Computed values

PBEsol+D3(BJ) run on Sb, sheet (remark: doubtful) finished: vacuum work function = 3.79 eV
GGA-PBE run on RuFeCS, sheet finished: vacuum work function = 5.03 eV
GGA-PBE run on ordered W0.5Mo0.5S2, sheet finished: vacuum work function = 5.79 eV
r²SCAN run on ZrSeTe, sheet finished: vacuum work function = 4.91 eV
LDA run on In2SSeTe, sheet (remark: doubtful) finished: vacuum work function = 5.85 eV
GGA-PBE run on TaMoS2Se2, sheet (remark: doubtful) finished: vacuum work function = 5.57 eV
GGA-PBE run on ordered ZrSe1.5Te0.5, sheet, at the lattice parameters of Mo2Se3Te (remark: doubtful) finished: vacuum work function = 4.81 eV
PBE+D2 run on H2MnO2, sheet, in-plane strain: -1%, biaxial finished: vacuum work function = 1.93 eV